DFT results

[HISS] an O vacancy near the interface of amorphous La2O3 on amorphous SiO2, 4.6 Å into the amorphous SiO2 from interface 2, at a site bonded to 2 Si (remark: one site in one model; the same calculation in HSE06 missed its lab check): 0/-2 trap level above the valence band edge of amorphous La₂O₃ = 5.16 eV